DFT-PBEsol gives Co₃Fe₂Mn (space group Cmmm) a mean atomic volume of 10.9 A^3/atom.

DFT-PBEsol gives Al₅Co₆Ge (space group Cmmm) an aggregate compressional wave velocity V_P of 6.655 km s⁻¹, an isotropic aggregate V_S of 3.465 km s⁻¹ and a Debye temperature from elastic wave velocities of 514.5 K.